Computed values

Formula & Symmetry & Case & Method & Result & measured \\
\hline
B2 YMg & Pm-3m, cubic & Pmma before structural optimization & PBEsol & density ρ 3.540 g/cc; ⟨dNN⟩ 3.255 Å; a-axis lattice constant 3.759 Å; shortest Mg nearest-neighbor distance 3.255 Å & a = 3.76 Å (CsCl type) \\
Al2InAs2P & P3m1, trigonal & - & r2SCAN & density ρ 4.065 g/cc; ⟨dNN⟩ 2.439 Å; a-axis lattice constant 4.069 Å; c-axis length 9.959 Å; average distance from the P site to its 4 nearest neighbors 2.481 Å & - \\
Ni8PdFe2Mn & P4mm, tetragonal & - & PBE & density ρ 8.823 g/cc; ⟨dNN⟩ 2.514 Å; a-axis lattice constant 3.609 Å; c-axis length 10.73 Å; average distance from the Pd site to its 12 nearest neighbors 2.582 Å & - \\
PdRuCo2Si8 & Pmm2, orthorhombic & - & PBE & density ρ 5.356 g/cc; ⟨dNN⟩ 2.341 Å; a-axis lattice constant 3.834 Å; lattice parameter b 5.647 Å; c-axis length 7.877 Å; average distance from the Pd site to its 8 nearest neighbors 2.501 Å & - \\
C15 V2Zr & Fd-3m, cubic & ε_biax = -3.6% in the (001) plane & r2SCAN & density ρ 6.570 g/cc; ⟨dNN⟩ 2.654 Å; shortest bond length from Zr to its first coordination sphere 2.961 Å; longest Zr bond length in the first coordination shell 3.183 Å; perpendicular strain ε⊥ along the (001) normal 6.398 % & unstrained V2Zr (Fd-3m): density 6.4 g/cm³ \\
Nb2N (diniobium nitride) & P-3m1, trigonal & - & PBEsol & density ρ 8.227 g/cc; ⟨dNN⟩ 2.153 Å; a-axis lattice constant 3.115 Å; c-axis length 4.800 Å; average distance from the Nb site to its 3 nearest neighbors 2.153 Å & Nb2N (phase not stated): density 8.08 g/cm³ \\
Ba2HgAl2O6 & R-3m & - & PBEsol & density ρ 5.733 g/cc; ⟨dNN⟩ 1.944 Å; a-axis lattice constant 5.883 Å; c-axis length 18.13 Å; average distance from the Al site to its 3 nearest neighbors 1.704 Å & - \\
RuSi & P-6m2 & - & PBEsol & density ρ 8.203 g/cc; ⟨dNN⟩ 2.457 Å; a-axis lattice constant 2.895 Å; c-axis length 3.602 Å; average distance from the Si site to its 12 nearest neighbors 2.676 Å & RuSi (cubic): density 8.246 g/cm³ \\
MgZn4S5 & R3m & - & PBE & density ρ 3.572 g/cc; ⟨dNN⟩ 2.364 Å; a-axis lattice constant 3.883 Å; c-axis length 47.64 Å; average distance from the S site to its 4 nearest neighbors 2.380 Å & - \\
MgO & Pm-3n & - & LDA & density ρ 2.375 g/cc; ⟨dNN⟩ 1.955 Å; a-axis lattice constant 5.530 Å; shortest Mg nearest-neighbor distance 1.955 Å & MgO (periclase, Fm-3m): density 3.6 g/cm³ (298 K) \\
HfTiO4 (hafnium titanate) & Pc, monoclinic & - & PBEsol & density ρ 7.629 g/cc; ⟨dNN⟩ 1.917 Å; a-axis lattice constant 4.840 Å; lattice parameter b 5.269 Å; c-axis length 4.976 Å; β (conventional cell) 95.17 ° & HfTiO4 (Pbcn): density 7.21 g/cm³ \\
GaAuSSe & I2_12_12_1, orthorhombic & - & PBE & density ρ 6.585 g/cc; ⟨dNN⟩ 2.425 Å; a-axis lattice constant 5.773 Å; lattice parameter b 5.886 Å; c-axis length 11.21 Å; average distance from the Au site to its 4 nearest neighbors 2.586 Å & - \\
AlP (aluminum phosphide) & P-6m2, hexagonal & - & PBEsol & density ρ 2.923 g/cc; ⟨dNN⟩ 2.545 Å; a-axis lattice constant 3.542 Å; c-axis length 3.031 Å; shortest Al nearest-neighbor distance 2.545 Å & AlP (cubic, F-43m): density 2.4 g/cm³ (300 K) \\
beta-Sn3N4 & P63/m & - & PBE & density ρ 5.696 g/cc; ⟨dNN⟩ 2.052 Å; a-axis lattice constant 8.941 Å; c-axis length 3.471 Å; average distance from the Sn site to its 4 nearest neighbors 2.060 Å & Sn3N4 (γ, spinel, Fd-3m): density 7.42 g/cm³ \\
rhombohedral perovskite potassium niobate & - & - & LDA & density ρ 4.808 g/cc; ⟨dNN⟩ 2.071 Å; a-axis lattice constant 5.600 Å; c-axis length 6.868 Å; average distance from the K site to its 6 nearest neighbors 2.766 Å & KNbO3 (rhombic, Amm2): density 4.64 g/cm³ \\
BaSrV2O6 & Fm-3m & - & PBEsol & density ρ 6.076 g/cc; ⟨dNN⟩ 2.093 Å; a-axis lattice constant 7.732 Å; average distance from the V site to its 6 nearest neighbors 1.933 Å & - \\